Simulation summary

Sb in a dilute Ag–Sb alloy at 430 °C and −1.5 GPa / DFT-PBEsol (remark: positive pressure is hydrostatic tension) / solute-vacancy binding energy 0.231 eV / exchange barrier 0.525 eV / attempt frequency 2.10 THz
dilute solid solution of hafnium in rhodium at 780 °C / DFT-PBEsol / solute-vacancy binding energy 0.128 eV / exchange barrier 1.03 eV / solute's relaxation volume 5.49 Å³